r2SCAN+U gives Cr1 Mn5 O6 (space group P4₂/mmc, No. 131) a G of 27 GPa and a modulus of elasticity of 76 GPa. DFT (r2SCAN) predicts that Be1 Hf1 Mn1 Sc1 (space group F-43m, No. 216) has a G of 28 GPa and a modulus of elasticity of 75 GPa. r2SCAN+U gives ilmenite-type MnVO₃ (space group P-1, No. 2) a G of 66 GPa and a modulus of elasticity of 175 GPa. DFT (r2SCAN) predicts that Sb2 Ta1 (space group C2/m, No. 12) has a G of 79 GPa and a modulus of elasticity of 190 GPa. r2SCAN+U gives Mo5 Na3 O24 Ru3 (space group P1, No. 1) a G of 50 GPa and a modulus of elasticity of 128 GPa. DFT (r2SCAN) predicts that C2 Na1 O2 (space group P2₁/c, No. 14) has a G of 18 GPa and a modulus of elasticity of 46 GPa. DFT (r2SCAN) predicts that B3 N1 O3 (space group R32, No. 155) has a G of 69 GPa and a modulus of elasticity of 169 GPa. DFT (r2SCAN) predicts that Al2 Fe1 Rh1 (space group P4/mmm, No. 123) has a G of 99 GPa and a modulus of elasticity of 248 GPa. r2SCAN+U predicts that Ca1 O2 Ti1 (space group R-3m, No. 166) has a G of 85 GPa and a modulus of elasticity of 211 GPa. DFT (r2SCAN) gives Ag2 Ge1 S3 (space group Cmc2₁, No. 36) a G of 14 GPa and a modulus of elasticity of 40 GPa. DFT (r2SCAN) predicts that Ga1 Pt1 Sc1 (space group Pnma, No. 62) has a G of 38 GPa and a modulus of elasticity of 103 GPa. r2SCAN+rVV10 predicts that Ba2CaPb2Sn4 (space group C2/m) has a G of 20 GPa and a modulus of elasticity of 51 GPa. DFT (r2SCAN) predicts that Bi2 Mg1 O8 Pb1 (space group P-42₁m, No. 113) has a G of 64 GPa and a modulus of elasticity of 166 GPa. DFT (r2SCAN) predicts that Mn2 N1 Ti1 (space group I4/mmm, No. 139) has a G of 102 GPa and a modulus of elasticity of 245 GPa. DFT (r2SCAN) predicts that Ga1 Mo16 S32 V3 (space group P-43m, No. 215) has a G of 49 GPa and a modulus of elasticity of 125 GPa. r2SCAN+rVV10 predicts that Hg1 P1 Rb2 (space group P6₃/mmc, No. 194) has a G of 8 GPa and a modulus of elasticity of 21 GPa. DFT (r2SCAN) predicts that Ca1 Ge2 Ir1 (space group Cmcm, No. 63) has a G of 38 GPa and a modulus of elasticity of 97 GPa. DFT (r2SCAN) gives Ga2 S5 V2 (space group P-3m1, No. 164) a G of 20 GPa and a modulus of elasticity of 50 GPa. DFT (r2SCAN) predicts that Fe2 Ga1 Sm6 (space group Immm, No. 71) has a G of 22 GPa and a modulus of elasticity of 57 GPa. DFT (r2SCAN) gives Hf12W3Ir49 (space group Fm-3m) a G of 192 GPa and a modulus of elasticity of 478 GPa. DFT (r2SCAN) gives Lu1 Ni1 O3 (space group Cmc2₁, No. 36) a G of 72 GPa and a modulus of elasticity of 189 GPa. r2SCAN+rVV10 predicts that Bi3 In4 Sb1 (space group I-42m, No. 121) has a G of 18 GPa and a modulus of elasticity of 47 GPa. DFT (r2SCAN) predicts that Al2 Cu1 Ni3 Ta2 (space group Pn-3m, No. 224) has a G of 65 GPa and a modulus of elasticity of 177 GPa. r2SCAN+rVV10 gives H4 O4 Os1 Th3 (space group P4/mmm, No. 123) a G of 60 GPa and a modulus of elasticity of 163 GPa.